Computed values

| formula | symmetry | system | method | remark | result |
|---|---|---|---|---|---|
| BaNi3Ga2 | P-1 | rubidium replacing barium, 1 in every 4 substituted | rev-vdW-DF2 | doubtful: it includes the strain energy of another functional's geometry | substitutional energy 1.6 eV |
| FeBi2 | I4/mcm | (101) face, 6.5 Å slab | DFT (PBEsol) | - | surface energy 0.5 J/m² |
| LiGaPb2O6 | P-31m | (10-10) face, 18.7 Å slab | HSEsol | - | conduction band minimum below the vacuum level 6.4 eV |
| AgFeO2 | C2/c | (001) face, 9.9 Å slab | CHGNet 0.3.0 (machine-learned potential) | - | surface energy 0.4 J/m² |
| Al4PAs2Sb | I-42m | (100) surface, 8.6 Å film | DFT-LDA | - | conduction band minimum below the vacuum level 5.0 eV |
| NiCuAl3 | R3m | - | r2SCAN meta-GGA | - | V/N 13 Å³ per atom |
| ZrSbSe | C2/m | - | r2SCAN meta-GGA | - | near-Fermi-level density of states (DOS, window half-width ≈ 0.4 eV) 0.209 states/eV per atom |
| HfSn4S9Se | Cm | 2D sheet, 2 ML | rVV10 | - | conduction band minimum below the vacuum level 5.9 eV |